- RuCrV2N4 (P3m1), -3.6% uniaxial strain along [1-100], other dimensions held: r2SCAN D(E) averaged from about 0.2 eV below to about 0.2 eV above EF 0.555 states/eV per atom, ΔE vs. the undeformed cell 22.28 meV atom⁻¹, σ (uniaxial, tension positive) -23.19 GPa